CuCo2 (space group P-3m1, #164) by GGA-PBEsol → mass density 9.379 g/cm^3, average nearest-neighbor distance ⟨d_NN⟩ 2.411 Å, a 2.465 Å, cell parameter along the c axis 6.105 Å, avg. NN distance at the Cu site (12 neighbors) 2.499 Å
Hf3VS8 (space group P-3m1, #164), -2% biaxial strain in the (0001) plane by LDA+U → maximum local spin moment 1.636 μ_B
SnSe2O6 (space group Pa-3, #205), -0.75% uniaxial strain along [001] by PET-MAD-S 1.6 (machine-learned potential) → V/N 15.4 Å3/atom
BaCaSn2O6 (space group P4/mmm, #123) by r²SCAN (remark: doubtful) → directionally averaged hole effective mass (harmonic mean) 1.944 m_0